DFT results

Calculations on a single W adatom on monolayer WS2 with r2SCAN+rVV10 (remark: this method missed its lab check on metal adatoms; one such structure, met by chance) yield an adsorption energy from the isolated gas-phase atom, surface-incorporated or rearranged configuration of -4.041 eV. With CCSD(T)//ωB97X-D3(BJ), we obtain for the unimolecular decomposition of CH2=CF to C2HF + H in the gas phase (parent molecule: 1-fluorovinyl radical) (remark: not checked against measurements) a dissociation energy at 0 K of 2.15 eV. With ωB97M-V//PBE0-D3(BJ), we obtain for the gas-phase reaction Ru(PhEt)(C4H6) → Ru(PhEt) + butadiene (C4H6: butadiene, PhEt: ethylbenzene) (remark: not checked against measurements; unsure, as CCSD(T) disagrees) a bond strength as the dissociation enthalpy at T = 298 K of 338.7 kJ mol⁻¹, a G(products) − G(reactants) at 298 K and 1 bar of 274 kJ mol⁻¹, a G(products) − G(reactants) at 500 K and 1 bar of 230 kJ mol⁻¹ and a G(products) − G(reactants) at 700 K and 1 bar of 187 kJ mol⁻¹. Calculations on a-InGaZnO (In:Ga:Zn = 1:3:6) with one O atom replaced by F (O position with first-shell Ga at 1.82, 1.83 Å and Zn at 1.98 Å in the undefected host, EF at the CB minimum, (1/2)F2 and (1/2)O2 as energy references) with HISS (remark: a learned potential made the glass; not checked against measurements; one site in one model) yield an energy of formation for charge state +1 of 0.42 eV. With harmonic transition-state theory on rev-vdW-DF2, we obtain for decomposition of adsorbed CH3NH to adsorbed CH3 and adsorbed NH on the Mo(321) surface (remark: this method missed its lab check on barriers) a log10 k_fwd (s⁻¹) at 200 °C of -1.4, a log10 k_fwd (s⁻¹) at 300 °C of 1.2, a log10 k_fwd (s⁻¹) at 400 °C of 3.0 and a log10(k_rev/s⁻¹) at 300 °C, per site at unit coverages of -8.1. Calculations on the elementary step *H2O + *O → 2 *OH over Ir(211) with rev-vdW-DF2 (remark: not checked against measurements) yield a reaction energy E_rxn, non-interacting separate adsorbates of -0.44 eV. Calculations on a Ga atom (bonded to 5 O at 1.88 to 2.09 Å) in amorphous In-Ga-Zn-O (In:Ga:Zn = 2:2:1) (quenched structure 2, no defects) with DFT (r2SCAN) (remark: such values missed their lab check; a learned potential made the glass) yield a gallium-71 quadrupolar coupling C_Q of -11.6 MHz and a quadrupolar asymmetry of 0.24. Calculations on a Zn atom (bonded to 4 O and 1 H; to 4 O without the defect; 1.65 Å from the defect) at interstitial H (charge -1; as H on metal; nearest metals Zn at 1.6 Å, Zn at 1.7 Å, In at 2.9 Å, In at 3.1 Å and Zn at 3.3 Å) in amorphous In-Ga-Zn oxide (In:Ga:Zn = 2:1:3) with DFT (r2SCAN) (remark: not checked against measurements; a learned potential made the glass; usually not the lowest form at this charge; without the cell's charged background, about 0.2 eV higher per unit of positive charge; with the core hole its sign may differ) yield an initial-state contribution to the Zn 1s binding energy shift from the average over Zn atoms in the defect-free film of 0.07 eV and a Zn 1s BE shift (initial state only, same atom, defective minus pristine) of -0.05 eV. With RPBE//r2SCAN+rVV10, we obtain for the reaction W(CO)6 → W(CO)5* + CO* on clean TiN (100) facet (simulation cell cross-section 1.16 nm²) (remark: r2SCAN+rVV10 missed its lab check on barriers) a transition-state energy relative to the adsorbed state of 0.47 eV and an ETS − E(separated reactants) of 1.25 eV. Calculations on the gas-phase reaction SiH3CH3 → CH4 + SiH2 with PBE0-D3(BJ) (remark: not checked against measurements) yield a ΔHr(T = 298 K) of 233.9 kJ mol⁻¹ and a ΔS_rxn (298 K, 1 bar) of 138 J/(mol K). With r2SCAN-D4/SMD//B3LYP-D4, we obtain for aqueous Hf-O scission with HF2⁻ as the etching species (Hf(OH)3-OHf(OH)3 cluster for HfO2) (3 extra explicit H2O, [etchant] = 1 M, incoming ligand coordinates to the metal first) (remark: this method missed its lab check; the metal has fewer neighbors than in many solids, so may react far more easily than its film; the metal may hold too few waters; ωB97M-V's barriers on metals are below measured ones; forms with a further bridge, which can be much lower, were left out) an activation free energy at 25 °C (largest rise from the reactants or any earlier minimum) of 45.1 kJ mol⁻¹ and a per-bond log10 TST rate (rate in s⁻¹) for 1 M etchant at T = 25 °C of 4.9. With r2SCAN + transition-state theory with r2SCAN vibrations, we obtain for the Ni adatom on Si-terminated fluorite NiSi2(311) (ideal surface with the energetically preferred termination) (remark: this method missed its lab check on pure metals' adatoms; its lowest form is Ni on Si's site plus Si adatom; a lower path may exist; a lower form of the defect may exist; this ideal face wouldn't be stable in equilibrium) a log10 D_defect (cm²/s) at 300 °C, ∥ [0-11] of -9.2. Calculations on the gas-phase dissociative electron attachment e⁻ + GeHMe2Cl → GeHMeCl + CH3⁻ with CCSD(T)//ωB97X-D3(BJ) (remark: not checked against measurements) yield a thermodynamic threshold (T = 0 K) of 3.40 eV. Calculations on a Ru dopant on an Al site in wurtzite aluminum nitride in P6_3mc, #186 (lowest-energy configuration for each charge state) with hybrid DFT (HSE06) (remark: not checked against measurements) yield a defect level E(+1/0) − Ev, hydrostatic strain with ΔV/V₀ = -1.5% of 2.793 eV, a defect level E(+1/0) − Ev, hydrostatic strain with ΔV/V₀ = +1.5% of 2.758 eV, a thermodynamic transition level ε(+1/0) relative to the valence band maximum under -2% biaxial strain in the (001) plane of 3.080 eV, a thermodynamic transition level ε(+1/0) relative to the valence band maximum under +2% biaxial strain in the (001) plane of 2.469 eV, an ε(+1/0) − E_VBM for the lowest-energy orientation under [100] uniaxial stress at -1% strain of 2.797 eV and an ε(+1/0) − E_VBM for the lowest-energy orientation under [100] uniaxial stress at +1% strain of 2.681 eV. With CCSD(T)//ωB97X-D3(BJ), we obtain for the gas-phase dissociation IrO2I → IrO2 + I (remark: not checked against measurements; some of this molecule's thresholds have a large triples correction) a dissociation energy at 0 K of 2.56 eV. Calculations on a pseudomorphic Pb film on monolayer MoS2 (2 monolayers) with r2SCAN+rVV10 yield a work function (WF) of 3.48 eV, a minimum first-layer–substrate S distance of 3.62 Å, a Bader partial charge per atom in the first layer of 0.10 e and a surface-layer spin moment per atom, magnitude, from Hirshfeld analysis of 0.00 μ_B. Calculations on CHC adsorbed on the Si-precovered (13.0 nm⁻²), Ni/Si-terminated (111) surface of NiSi (cell cross-section 1.16 nm^2) with rev-vdW-DF2 (remark: this method missed its lab check on clean surfaces) yield an E_form using CH4 gas and H2 gas as references of 2.93 eV and a change in E_ads with respect to the pristine surface (positive = less strongly bound) of -0.07 eV. Calculations on a Be dopant on an In site in bixbyite indium oxide (charge -1, on the In site with 6 O at 2.13 to 2.23 Å, atom: O with 1 Be at 1.62 Å and 3 In at 2.22 to 2.31 Å, 1.6 Å from the defect) with PBEsol ΔSCF on r2SCAN geometries (remark: such values missed their lab check) yield an O 1s BE shift vs. pristine crystal of -0.27 eV. With r2SCAN with semicore states, we obtain for an O atom (bonded to 2 In and 2 Zn at 1.98 to 2.29 Å) in amorphous In-Ga-Zn oxide (In:Ga:Zn = 2:1:1) (defect-free, quenched sample 5) (remark: such values missed their lab check; a learned potential made the glass) a NQCC C_Q for ¹⁷O of 0.88 MHz. With DFT (r2SCAN), we obtain for Cu substituting for Al at the coincidence interface of Al-terminated θ-CuAl2(001) with TiN(001) (Al replaced by an antisite 1.7 Å from the interface, coverage one antisite per 0.72 nm², 1 and 4 surface cells matched, relative rotation 0°, TiN strained 0.3% and 0.3%) (remark: not checked against measurements; an idealized interface, with no sites tried inside the TiN; the antisite atom relaxes over 1 Å off that site) a solute segregation energy, referenced to a substitutional site in bulk CuAl2 (negative values favour segregation) of -0.38 eV. Calculations on the etch step *WF + *F → WF2(g) (the W is an adatom, and takes F from the terrace) on W(110) with 3.5 F per nm² on its terrace (1.13 nm² cell) with RPBE//r2SCAN+rVV10 (remark: not checked against measurements; its electronic state is in doubt) yield an effective activation energy Ea,eff (largest uphill climb from any state to a later one, desorption included) of 5.27 eV. With rev-vdW-DF2, we obtain for SiOC(CH3)(CHC(CH3)(O)) adsorbate on the Co/Si-terminated (100) surface of CoSi (remark: some starts fell apart, so it may be short-lived) a shortest adsorbate-to-substrate C–Co bond distance of 2.10 Å, a shortest adsorbate-to-substrate O–Si bond distance of 1.72 Å, a shortest adsorbate-to-substrate Si–Co bond distance of 2.30 Å, a nearest-neighbour distance from adsorbate Si to surface Si of 2.52 Å, a longest C-C bond length in the adsorbate of 1.51 Å and a maximum C–O bond distance in the adsorbate of 1.40 Å. With RPBE ΔSCF on r2SCAN+rVV10 geometries, we obtain for an O atom (bonded to H and Si, and to Ru of the surface) of intact adsorbed SiMe3(OH) on bare RuAl(110) (coverage 1.00 per nm²) (remark: not checked against measurements) a core-level O 1s binding-energy shift (relative to O bonded to H and Si in gaseous SiMe3(OH), after adding the adsorbate-free surface's work function) of -0.84 eV. With DD-PBE0 on r2SCAN+rVV10 geometries, we obtain for a (001) superlattice of perovskite SrTiO3 and SrSnO3 (1 and 1 cation planes in turn, stress-free, space group P1) (remark: not checked against measurements; its symmetry isn't settled) a calculated electronic band gap of 4.03 eV. Calculations on an O atom (bonded to 2 In and 1 Ga at 1.85 to 2.22 Å) in InGaZnO4 in the amorphous phase (quenched structure 8, no defects) with LAK on r2SCAN geometries (remark: such values missed their lab check; a learned potential made the glass) yield a NQCC C_Q for ¹⁷O of 4.83 MHz. With scalar-relativistic MP2, we obtain for an isolated pair of neutral Ni and Ru atoms (lowest electronic state found, relative to the separate atoms) (remark: not checked against measurements) an interaction energy at a separation of 0.3 Å of 7890.8 eV, an interaction energy at a separation of 0.35 Å of 5301.5 eV, an interaction energy at a separation of 0.4 Å of 3674.2 eV, an interaction energy at a separation of 0.45 Å of 2622.0 eV, an interaction energy at a separation of 0.5 Å of 1925.5 eV and an interaction energy at a separation of 0.6 Å of 1022.7 eV. With hybrid DFT (HSE06), we obtain for P21/c monoclinic HfO2 with cation-site Y (6.25%) and anion-site F (3.12%) (0 GPa, Hf30Y2O62F2 quasirandom supercell, single configuration) (remark: not checked against measurements) a calculated electronic band gap (counting any defect levels) of 5.82 eV. Calculations on polar orthorhombic HfO2 (space group 29) with cation-site Mg at 3.12% and compensating O vacancies on 1.56% of the O sublattice (in-plane lattice fixed to the polar phase's (111) plane at 0% biaxial strain, most stable orientation of this phase, one Hf31MgO63 special quasirandom structure) with HSE06 on r2SCAN+rVV10 geometries (remark: not checked against measurements) yield a film energy relative to the polar orthorhombic phase (Pca2_1) film of 0.0 meV per formula unit. Calculations on the ligand transfer F* + SiCl2(CH3)2 → Cl* + SiFCl(CH3)2, which hands Cl to a top Y atom (originally bonded to 3 O and 3 F) on fluorinated bixbyite Y2O3(111), with 3.1 F per nm² (1.94 nm² cell) with r2SCAN+rVV10 (remark: this method missed its lab check on barriers) yield an intrinsic barrier from the adsorbed state of 1.06 eV, a transition-state energy vs. reactants at infinite separation of 0.29 eV, a reverse barrier from the adsorbed products of 1.66 eV and an effective activation energy Ea,eff (largest uphill climb from any state to a later one, desorption included) of 1.06 eV. With DFT-PBEsol, we obtain for tetragonal P42/nmc HfO2 with Gd substituting 6.25% of the cation sites and charge-compensating vacancies on 1.56% of the O sites (in-plane lattice fixed to the polar phase's (111) plane at +2% biaxial strain, most stable orientation of this phase, one Hf30Gd2O63 special quasirandom structure) (remark: not checked against measurements; the tetragonal cell is distorted, and is tetragonal only on average; 4f levels left out) a calculated electronic band gap (counting any defect levels) of 4.27 eV. Calculations on the unimolecular decomposition of the free AlFBr cation to Br + AlF⁺ with ωB97M-V//ωB97X-D3(BJ) (remark: not checked against measurements) yield a 0 K dissociation energy of 3.78 eV. With HSE06 on r2SCAN geometries, we obtain for Nb-substituted In2O3 (Ia-3, 6.25% of the In sublattice, dopant concentration 1.9×10²¹ cm⁻³) (periodically repeated neutral dopants, site with 6 O neighbors and point symmetry 2, r2SCAN lattice constants of the pristine host, no SOC) (remark: this method missed its lab check; another form is close in energy, and other methods may prefer it) an electron optical mass of 0.468 mₑ and an unscreened plasma frequency of 2.37 eV.